| Compound | Symmetry | Case | Functional | Remark | Phonon-limited resistivity at 300 K [μΩ cm] | expt. |
|---|---|---|---|---|---|---|
| rock-salt NbC | Fm-3m, no. 225 | - | DFT-PBEsol | - | 18.0 | resistivity 51 μΩ cm (cubic) |
| trigonal BaSi2 | P-3m1, no. 164 | biaxially strained by -1.5% in the (11-20) plane | DFT-r2SCAN | - | 29.4 | - |
| PtCd5 | P-62m, no. 189 | - | DFT-PBEsol | - | 7.8 | - |
| Au3AgCu2 | P4/mmm, no. 123 | - | DFT-r2SCAN | - | 3.1 | - |
| RbSrMg4 | F-43m, no. 216 | using the BaSrMg4 cell parameters | DFT-PBEsol | - | 30.2 | - |
| La2Cu2GeGa | P-6m2, no. 187 | - | DFT-PBEsol | - | 101.4 | - |
| hcp Sc | P63/mmc, no. 194 | - | DFT-PBEsol | - | 40.1 | resistivity 61 μΩ cm (hcp) |
| ZrTa2Ge2Si4 | C222, no. 21 | - | DFT-r2SCAN | - | 16.7 | - |
| RuCu2 | Immm, no. 71 | - | DFT-PBEsol | - | 11.7 | - |
| TiTaWRh | F-43m | - | DFT-PBEsol | - | 13.9 | - |
| PtAg5 | P-6m2, no. 187 | - | DFT-PBEsol | - | 2.7 | - |
| CaMg6Sc | P-6m2, no. 187 | using the CaMg6Y cell parameters | DFT-r2SCAN | - | 19.0 | - |
| Sc3PtZn3Si2 | P-62m | - | DFT-PBEsol | - | 37.5 | - |
| NiCu2Al | I4/mmm, no. 139 | - | DFT-PBEsol | - | 6.2 | - |
| Pt2ZnCu5 | I4/mmm, no. 139 | - | DFT-r2SCAN | - | 3.6 | - |
| TiN | - | - | DFT-r2SCAN | - | 16.6 | resistivity 25 μΩ cm (bulk) |
| Ti2PdN | P63/mmc, no. 194 | - | DFT-PBEsol | - | 30.8 | - |
| Y3GaN | Pm-3m, no. 221 | uniaxial strain ε = +1.6% along [001] | DFT-PBEsol | - | 26.3 | - |
| HfZrSi2As2 | P4mm | - | DFT-PBEsol | - | 17.3 | - |
| ScZrSnC | P-3m1 | - | DFT-PBEsol | doubtful | 27.5 | - |
| ordered W0.375Mo0.625 | C2, no. 5 | - | DFT-r2SCAN | - | 5.7 | - |
| WIr2In | P4/mmm, no. 123 | - | DFT-PBEsol | - | 10.4 | - |
| Nb6TaAl | Cmmm | - | DFT-PBEsol | - | 55.9 | - |
| RuPdCuGa | Pmmm, no. 47 | - | DFT-r2SCAN | - | 16.3 | - |